Calculated properties

According to GGA-PBE, Sc$_2$RuSi$_2$ (scandium ruthenium silicide) (C2/m) has a volume of 17.3 Å³ per atom. According to HSEsol, NaMg$_2$AlTe$_4$ (sodium magnesium aluminum telluride) (I-4) has a computed band gap of 2.71 eV. According to GGA-PBE, Li$_5$Y$_2$Al$_3$Si$_4$ (lithium yttrium aluminum silicide) (Immm) has a volume of 17.8 Å³ per atom. At the DD-r2SCANH with spin-orbit coupling level, CaCu2S2 (I41/amd) shows an excess of the least direct gap over the band gap by DD-r2SCANH of 0.00 eV. At the r2SCANh level, TlInO$_2$ (thallium indium oxide) (R-3m) shows a volume of 15.3 Å³ per atom. At the r2SCAN+rVV10 level, BiGaSe$_2$ (bismuth gallium selenide) (R-3m) shows a volume of 25.8 Å³ per atom. According to r2SCAN meta-GGA, ReP2O7 (Pnnm) has a net moment of 0.00 μB per atom. At the r2SCAN+rVV10 level, ScZr$_2$Br$_2$Cl$_5$ (C2) shows a density of 3.68 g/cm³, an energy above competing phases of 13 meV/atom and a cohesive energy of 4.64 eV/atom. According to r2SCAN meta-GGA, GdSF (P4/nmm) has a largest atomic moment of 6.92 μB, a magnetisation of 0.00 T and a lead of parallel spins over the best other order of -1 meV per magnetic atom. According to DFT (HSE06), RbLiMnO$_2$ (rubidium lithium manganese oxide) (Amm2) has a band gap of the HSE06 run from which G0W0 starts of 2.02 eV. According to r2SCAN meta-GGA, CrFe$_2$Ge$_3$ (chromium iron germanide) (Cmmm) has a density of 7.10 g/cm³, an energy above competing phases of 39 meV/atom, a cohesive energy of 4.07 eV/atom and a states at Fermi level of 0.36 per eV per atom. According to r2SCAN meta-GGA, CdS$_2$O$_7$ (P2$_1$2$_1$2$_1$) has a computed band gap of 4.90 eV.